Formula  Symmetry  Case  Theory  Volume [Å³ per atom]
Pb4FeRuTa2O12  I4/mmm, #139  -3% uniaxial strain along [100]  MACE-MPA-0 (machine-learned potential)  13.2